Calculated properties

When Al0.75Sc0.25N (wurtzite), Hf content 6.25% of cation sites, compensating cation vacancies 2.08% of cation sites (film orientation (0001), -1% biaxial strain, single quasi-random Al32Sc12Hf3N48 supercell, mono-domain) is calculated with PBEsol (remark: the same calculation in r2SCAN+rVV10 missed its lab check), the piezoelectric modulus d33,f of a laterally clamped film along the surface normal is 12.98 pm/V.
When the aqueous cleavage of the Ge-Ge bond of GeH3-GeH3 (a cluster model of germanium) by water (microsolvated by 3 additional waters, in pure water, direct adduct-free channel) is calculated with PBE0-D3(BJ)/SMD//B3LYP-D4 (remark: this method missed its lab check; no saddle was found, so a constrained structure stands in for it), the Gibbs free energy of the first transition state (Ge-O bond formation and Ge-Ge bond cleavage) relative to the separated reactants at 25 °C is 169.1 kJ/mol.
We ran LDA on polar o-phase ZrO2:Ge (12.5% of cations) with the Ge atoms clustered on neighbouring sites (unstrained Zr28Ge4O64 supercell) (remark: not checked against measurements) and found that its a is 5.243 Å, its b-axis lattice parameter is 4.965 Å and its cell parameter c is 5.000 Å.
We ran B3LYP-D4/C-PCM on aqueous SiF3-F (before any attack on the bond shown by the dash) and found that its interatomic distance r(Si-F) for the bond to the departing group is 1.571 Å.
When the bond scission of adsorbed CH2CH(CH2)O that gives CH2CHCH2* and O* on rhodium (211) is calculated with harmonic transition-state theory on RPBE//rev-vdW-DF2, the log10 kf(200 °C) in s⁻¹ is 7.9, the log10 kf(300 °C) in s⁻¹ is 8.8, the log10 kf(400 °C) in s⁻¹ is 9.5 and the log10 of the reverse rate coefficient in s⁻¹ per surface site at 300 °C, for unit coverages of the reacting species is -7.0.
We ran r²SCAN-D4//ωB97X-D3(BJ) on the gas-phase dissociative ionization e⁻ + Me2CO → CH3C(O)CH2 + H⁺ + 2 e⁻ (parent molecule: acetone) and found that its thermochemical threshold at 0 K is 17.47 eV.
We ran RPBE//rev-vdW-DF2 on the SiCl4 adsorbate on the Co/Si-terminated CoSi(100) facet (remark: the same calculation in rev-vdW-DF2 missed its lab check) and found that its E_ads (negative if bound) is 0.26 eV and its formation energy referenced to gas-phase HCl, SiH4 and H2 is -2.49 eV.
When As substitutional at the Te site of freestanding single-layer 2H-MoTe2 is calculated with HSE06 (remark: such values missed their lab check), the (1+/0) level relative to the valence band maximum is -0.07 eV, the (1+/0) level's depth below the conduction band minimum is 1.64 eV, the (+1/0) charge transition level relative to the vacuum level is -5.28 eV, the (0/1-) level relative to the valence band maximum is 0.46 eV, the (0/1-) level's depth below the conduction band minimum is 1.11 eV and the (0/-1) charge transition level relative to the vacuum level is -4.75 eV.
When an a-HfO2 film with TiN(111) top and bottom electrodes and 5.2 × 10¹⁴ extra O atoms/cm² (IF1) is calculated with HSE06 (remark: one small model of the interface; run without spin; this method failed its lab check), the electron barrier height ΦB,n at the electrode/oxide interface is 0.58 eV.
We ran PBE0-D3(BJ)//ωB97X-D3(BJ) on the gas-phase dissociative electron attachment e⁻ + AlMe2(StBu) → AlMe(StBu)⁻ + CH3 (remark: not checked against measurements) and found that its thermochemical threshold at 0 K is 2.02 eV.
When tetragonal (P42/nmc) HfO2 with N on 6.25% of the anion sites and compensating vacancies on 3.12% of the O sites (stress-free, Hf32O58N4 cell) is calculated with LDA (remark: not checked against measurements; the tetragonal cell is distorted, and is tetragonal only on average), the ε∞ (mean) is 5.37.
We ran PBE0-D3(BJ) on the gas-phase reaction Ge(iBu)Cl3 → GeHCl3 + Me2C=CH2 (remark: not checked against measurements) and found that its reaction enthalpy change, ΔH_rxn (298 K) is 131.7 kJ/mol and its entropy of reaction, ΔS_rxn (T = 298 K, P = 1 bar) is 164 J/(mol K).
We ran HSE06 (relaxed in HSE06) on N on O's site in amorphous In-Ga-Zn oxide (In:Ga:Zn = 3:1:2) (at an O site originally bonded to Ga at 1.80 Å, In at 2.07 Å, In at 2.24 Å) (remark: a learned potential made the glass; not checked against measurements, and a related check on crystals missed; one site in one model) and found that its (1+/0) level's depth below the conduction band minimum is 0.14 eV, its (0/1-) level's depth below the conduction band minimum is 0.55 eV, its (1+/1-) level relative to the valence band maximum is 1.94 eV, its (1+/0) level relative to the valence band maximum is 2.15 eV and its (0/1-) level relative to the valence band maximum is 1.73 eV.
When the band of the O-H stretch of hydrogen-bonded OH bonded to Si (the higher in wavenumber of 2 such; 2 modes per cell) at the reacting site after the step O-SiHCl2* + H2O → O-SiHCl(OH)* + HCl (earlier: SiHCl3 binds at O-H and loses Cl as HCl) on amorphous SiO2 surface carrying 4.1 × 10¹⁴ OH/cm² (cell area 1.5 nm²) is calculated with r²SCAN+rVV10 (remark: not checked against measurements; one small patch, and a learned potential made the glass; the product may have lower forms), the IR intensity per cell with the field normal to the surface is 78 km/mol.
When an Ag-on-C substitution in 4H-silicon carbide (at the 2b Wyckoff position, CN = 4 (Si), d_avg = 1.88 Å, growth conditions most favourable for incorporation, Δμ(Ag) = 0 eV, Δμ(C) = -0.59 eV, zero = pure element) is calculated with r²SCAN with HSE06 band edges (remark: a lower state may be missing; not converged with the cell's size; not checked against measurements), the formation energy in the +1 charge state with the Fermi level at the valence band maximum is 5.85 eV.
When a neutral Al vacancy in RuAl (Pm-3m) (reconstructed, with one Ru atom moved from its own site to a site of Al, removed Al referred to the pure element) is calculated with r²SCAN+rVV10 on rescaled r²SCAN geometries (remark: not checked against measurements), the formation energy is 3.97 eV.